A Ga atom (bonded to 4 O at 1.80 to 1.87 Å) in amorphous-phase InGaZnO4 (defect-free, quenched sample 3) was studied in HSE06 on r2SCAN geometries (remark: such values missed their lab check; a learned potential made the glass), where its ⁷¹Ga quadrupolar coupling constant C_Q equals 17.1 MHz.
The (F_i–P_Si) defect complex in quartz (silicon dioxide) [P3221] (charge +1, spin 1/2, about C1 symmetry, nucleus: O with 2 Si at 1.60 to 1.61 Å, 2.58 Å from the atom with the most spin) was studied in r2SCAN on HSE06 geometries (remark: HSE06, which gave the structure, may spread the hole too far), where its e²qQ/h for ¹⁷O equals -4.98 MHz and its net unpaired spin inside the atomic Voronoi polyhedron equals 0.037 electrons.